Computed values

Formula  Case  Theory  Remark  Segregation energy from an interstitial site in bulk W (negative if bound) [eV]
B at the Σ13 (431)[-111] symmetric tilt grain boundary in bcc W  substituting for W 0.6 Å from the boundary plane, one solute atom per 1.02 nm²  DFT (r2SCAN)  this method missed its lab check  -1.53